According to r2SCAN, NiCu [P4/nmm] (remark: doubtful) has a total magnetic moment per atom of 0.30 Bohr magnetons per atom.
According to r2SCAN+rVV10, ordered MoVS3.5Se0.5 [Pm] has a total magnetic moment per atom of 0.15 Bohr magnetons per atom.
According to r2SCAN+rVV10, Mn2FeCo9 [P4/mmm] has a total magnetic moment per atom of 2.12 Bohr magnetons per atom.
At the PBE level, CaFeIn3Ge [Cmcm] shows a total magnetic moment per atom of 0.00 Bohr magnetons per atom.